First-principles data

With r2SCAN+D4, we obtain for TaSi2P4 [R3m] an exfoliation energy of 17.8 meV/Å². With r2SCAN+D4, we obtain for Ge2SiAs [R-3m] an exfoliation energy of 16.7 meV/Å². Calculations on Pb7Sb2F20 [C2/m] with r2SCAN+rVV10 yield an exfoliation energy of 25.6 meV/Å².